First-principles data

When Si₈Ge₃C₃Sn₂ in Pm, No. 6 (pressurized to 3 GPa) is calculated with r2SCAN meta-GGA, the density of states within about 0.4 eV of the Fermi level is 0.099 states/eV per atom. When Mn₂Co₃Si in P6₃/mmc, No. 194 is calculated with GGA-PBEsol, the density of states within about 0.4 eV of the Fermi level is 1.223 states/eV per atom, the spin polarisation near the Fermi level is -21.66 %, the shear modulus (Hill average) is 74.97 GPa, the Young's modulus (Hill average) is 196.6 GPa, the elastic constant C11 is 282.6 GPa and the elastic constant C12 is 142.4 GPa. When TaS2 in Fmm2 (started as Cmm2) is calculated with LDA+SOC, the density of states within about 0.4 eV of the Fermi level is 0.620 states/eV per atom and the energy relative to the Fmm2 structure is -0.10 meV/atom. When V₂CrMo₃Mn₆ in I4mm, No. 107 is calculated with r2SCAN meta-GGA, the density of states within about 0.4 eV of the Fermi level is 0.979 states/eV per atom. When MnO4 in P2/m (spins alternating (001) planes) is calculated with TM, the density of states within about 0.4 eV of the Fermi level is 0.554 states/eV per atom and the largest spin moment on one atom is 2.021 μB. We ran GGA-PBEsol on In₃Al₂GaN₅As in Cm, No. 8 (uniaxially strained by -1.5% along [010], zero transverse strain) and found that its density of states within about 0.4 eV of the Fermi level is 0.099 states/eV per atom, its energy relative to the unstrained cell is 2.285 meV/atom and its uniaxial stress, positive in tension is -3.120 GPa. We ran HISS on Fe₃B in Pnma, No. 62 (ε_biax = -1% in the (010) plane) and found that its density of states within about 0.4 eV of the Fermi level is 0.206 states/eV per atom, its spin polarisation near the Fermi level is -15.00 % and its largest spin moment on one atom is 2.958 μB. When TaWNb2S8 in P3m1 is calculated with GGA-PBEsol, the density of states within about 0.4 eV of the Fermi level is 0.516 states/eV per atom. When CrAu3 in P63/mmc (spins up-up-down-down) is calculated with BLYP, the density of states within about 0.4 eV of the Fermi level is 0.451 states/eV per atom, the largest spin moment on one atom is 3.922 μB and the energy relative to the parallel start is -40.76 meV per Cr atom. When TaWSSe₃ in P3̄m1, No. 164 is calculated with MN12-SX, the density of states within about 0.4 eV of the Fermi level is 0.264 states/eV per atom. We ran GGA-PBEsol on SnC₉Si₂ in P4̄m2, No. 115 (uniaxially strained by +3.6% along [110], zero transverse strain) and found that its density of states within about 0.4 eV of the Fermi level is 0.061 states/eV per atom, its energy relative to the unstrained cell is 14.45 meV/atom and its uniaxial stress, positive in tension is 15.25 GPa. We ran r2SCAN+SOC on Mo₂AuSe₄ in Fd3̄m, No. 227 (remark: not the ground state) and found that its density of states within about 0.4 eV of the Fermi level is 0.417 states/eV per atom, its largest spin moment on one atom is 2.330 μB and its largest orbital moment on one atom, in size is 0.042 μB. When Ge₆Si₅C₃ in Cm, No. 8 (+2% axial strain in the [001] direction) is calculated with AM05, the density of states within about 0.4 eV of the Fermi level is 0.085 states/eV per atom. When TaW₂SnS₈ in P3m1, No. 156 (+1% axial strain in the [112̄0] direction) is calculated with rev-vdW-DF2, the density of states within about 0.4 eV of the Fermi level is 0.231 states/eV per atom, the energy relative to the unstrained cell is 0.970 meV/atom and the uniaxial stress, positive in tension is 1.692 GPa. We ran r2SCAN-L on BaPd₄O₈ in R3̄m, No. 166 (remark: doubtful: a missing or small moment may come from starting with too little spin, or none) and found that its density of states within about 0.4 eV of the Fermi level is 0.830 states/eV per atom. We ran SCAN+rVV10 on SrCoNiP₂ in F222, No. 22 (atomic ordering with I4̄m2 symmetry) and found that its density of states within about 0.4 eV of the Fermi level is 0.511 states/eV per atom, its spin polarisation near the Fermi level is 9.46 % and its largest spin moment on one atom is 1.122 μB. We ran GGA-PBEsol on TiVO₄ in Pmc2₁, No. 26 (ε_biax = +1.5% in the (001) plane) and found that its density of states within about 0.4 eV of the Fermi level is 0.234 states/eV per atom, its spin polarisation near the Fermi level is 70.11 %, its largest spin moment on one atom is 0.967 μB, its energy relative to the unstrained cell is 3.813 meV/atom and its mean in-plane stress, positive in tension is 2.724 GPa. We ran HSE06+D3(BJ) on WHfS₂Te₂ in P3̄m1, No. 164 (ε_biax = -1% in the (0001) plane) and found that its density of states within about 0.4 eV of the Fermi level is 0.344 states/eV per atom. We ran GGA-PBEsol on Pb₄Si₇C in Pm, No. 6 (lattice fixed to that of Sn₄Si₇C) and found that its density of states within about 0.4 eV of the Fermi level is 0.241 states/eV per atom. When TaSiC2 in P3m1 (+0.8% biaxial strain in the (0001) plane) is calculated with GGA-PBEsol, the density of states within about 0.4 eV of the Fermi level is 0.327 states/eV per atom, the energy relative to the unstrained cell is 1.890 meV/atom and the mean in-plane stress, positive in tension is 3.193 GPa. We ran r2SCAN meta-GGA on SrIr2In9 in P6/mmm and found that its density of states within about 0.4 eV of the Fermi level is 0.250 states/eV per atom. When In₃Ga₃NSb₅ in Pmm2, No. 25 is calculated with r2SCAN meta-GGA, the density of states within about 0.4 eV of the Fermi level is 0.415 states/eV per atom. We ran MS-PBEl on Mg₃HfTi₂Pt₆ in Cmmm, No. 65 and found that its density of states within about 0.4 eV of the Fermi level is 0.420 states/eV per atom, its spin polarisation near the Fermi level is 16.72 % and its largest spin moment on one atom is 0.615 μB. We ran HSE12 on Co₄FePtNi₁₂ in P1̄, No. 2 (-1% axial strain in the [100] direction) and found that its density of states within about 0.4 eV of the Fermi level is 0.178 states/eV per atom, its spin polarisation near the Fermi level is 6.96 % and its largest spin moment on one atom is 3.404 μB.